At the HSE level, an O vacancy with added S near the interface of amorphous HfO2 on amorphous In2O3 (6.5 Å into the amorphous In2O3 from interface 1) (remark: one site in one model; the glass itself may hold the carrier; includes a wider rearrangement of the stack; this method missed its lab check) shows an ε(+3/+2) − E_VBM, a-In2O3 of 0.74 eV.